Simulation summary

CaZrP2O8 [C2/m] was studied in MACE-MPA-0 (machine-learned potential), where its E_form equals -2.96 eV per atom. Within AM05, BaSr2CaPd [P4/mmm] is found to have an E_form of -0.22 eV per atom. BiSb5As3Se3 [Cm] was studied in PBEsol, where its E_form equals -0.04 eV per atom. Within WC, MgCdHgZnTe4 [Pm] (remark: doubtful: it includes the strain energy of another functional's geometry) is found to have an E_form of -0.43 eV per atom. Within PBEsol, BaZnBiH [P3m1] is found to have an E_form of -0.61 eV per atom. Zn5Se3Te2 [Imm2] was studied in HSE06, where its E_form equals -0.75 eV per atom. Zr2VSi2 [P4/mbm] was studied in HSE06 (remark: doubtful: it includes the strain energy of another functional's geometry), where its E_form equals -0.86 eV per atom. MgCd3SeTe3 [R3m] was studied in GAM, where its E_form equals -0.45 eV per atom. HfTa2WO10 [P4mm] was studied in PBEsol, where its E_form equals -2.69 eV per atom. Within r2SCAN, Ag2Ga2TeS3 [C2] is found to have an E_form of -0.55 eV per atom. Within PBEsol, ScZn2GaAl [Imm2] is found to have an E_form of -0.33 eV per atom. Cd2SSe [P63mc] was studied in PBEsol, where its E_form equals -0.60 eV per atom. HfZr5N6 [P-6m2] was studied in LDA (remark: doubtful: it includes the strain energy of another functional's geometry), where its E_form equals -2.35 eV per atom. Ba2ZrSnO6 [P4/mmm] was studied in MACE-MPA-0 (machine-learned potential), where its E_form equals -2.86 eV per atom. Within r2SCAN, Sr4AlGa3O10 [Fmm2] is found to have an E_form of -2.70 eV per atom. Within r2SCAN, TaNbRuN3 [Amm2] is found to have an E_form of -0.67 eV per atom. ZrC [P6/mmm] was studied in LDA, where its E_form equals -0.18 eV per atom. In experiments on ZrC (Fm-3m), the formation enthalpy is -0.974 eV/atom (298 K). Within TPSS, Rb2PtF4Cl2 [I4/mmm] (remark: doubtful: it includes the strain energy of another functional's geometry) is found to have an E_form of -1.82 eV per atom. Mg6CdZn [I4/mmm] was studied in PET-OMat-S (machine-learned potential), where its E_form equals -0.03 eV per atom. LiGaS2 [I-42d] was studied in rSCAN, where its E_form equals -1.21 eV per atom. Within PET-OMat-S (machine-learned potential), Zr3PtAl3Si2 [P-62m] is found to have an E_form of -0.81 eV per atom. Within PET-OMat-S+D3(BJ) (machine-learned potential), KBiSTe [R3m] is found to have an E_form of -0.76 eV per atom. RuPt2AuAl2 [P-4m2] was studied in LDA (remark: doubtful: it includes the strain energy of another functional's geometry), where its E_form equals -0.15 eV per atom. Within r2SCAN, MgZrCo4 [F-43m] is found to have an E_form of -0.17 eV per atom.